the reaction Ru(PF3)* → Ru* + PF3* on Al/Ru-terminated RuAl(110)
functional: harmonic transition-state theory on RPBE//rev-vdW-DF2
lg(k_fwd/s⁻¹) at 200 °C: 8.5
lg(k_fwd/s⁻¹) at 300 °C: 9.1
lg(k_fwd/s⁻¹) at 400 °C: 9.6
300 °C reverse rate constant per site at unit coverages, log10(k/s⁻¹): 5.3

the reaction Si3H8* → SiH3SiH2SiH2* + H* on Si-terminated NbSi2(10-12) precovered with 13.7 Si per nm², 1.53 nm² cell
functional: harmonic transition-state theory on r2SCAN+rVV10//rev-vdW-DF2
remark: the same calculation in rev-vdW-DF2 missed its lab check on clean surfaces' barriers; the layer has a lower arrangement that the search missed
lg(k_fwd/s⁻¹) at 200 °C: 6.2
lg(k_fwd/s⁻¹) at 300 °C: 7.1
lg(k_fwd/s⁻¹) at 400 °C: 7.8
300 °C reverse rate constant per site at unit coverages, log10(k/s⁻¹): -1.7
log10 of the reactive sticking coefficient at 300 °C: -4.7

bond-breaking step RhCl(CO)2* → Rh(CO)2* + chlorine adatom on rhodium (211) with a preadsorbed CO density of 7.5 nm⁻², slab cell with a surface area of 1.07 nm²
functional: harmonic transition-state theory on rev-vdW-DF2
remark: this method missed its lab check on clean surfaces' barriers; may be too fast, as any rise to the separated fragments isn't counted
lg(k_fwd/s⁻¹) at 200 °C: 6.2
lg(k_fwd/s⁻¹) at 300 °C: 7.4
lg(k_fwd/s⁻¹) at 400 °C: 8.2

reaction MoH2Cp2* + H* → MoHCp2* + H2* on Mo/Si-terminated tetragonal MoSi2(110)
functional: harmonic transition-state theory on optB88-vdW//rev-vdW-DF2
remark: the same calculation in rev-vdW-DF2 missed its lab check on barriers
log10 of the forward rate coefficient in s⁻¹ per surface site at 200 °C, for unit coverages of the reactants: 7.7
log10 of the forward rate coefficient in s⁻¹ per surface site at 300 °C, for unit coverages of the reactants: 8.5
log10 of the forward rate coefficient in s⁻¹ per surface site at 400 °C, for unit coverages of the reactants: 9.1
300 °C reverse rate constant per site at unit coverages, log10(k/s⁻¹): 10.9